DFT results

sodium manganese(III) oxide (P$\bar{1}$), -2.4% isotropic strain within the (001) plane by PBEsol => lattice constant a 2.762 Å, lattice constant b 3.106 Å, lattice constant c 5.590 Å, density 4.403 g/cm³, mean distance to the nearest neighbour 2.001 Å, shortest distance from Na to its first shell of neighbours 2.327 Å [experiment: unstrained NaMnO2 (β, Pmmn): density 4.2 g/cm³]
Tl2SnCl6 (Fm-3m), -1.2% biaxial strain in the (001) plane by PBEsol => energy relative to the unstrained cell 0.681 meV/atom, mean in-plane stress, positive in tension -0.352 GPa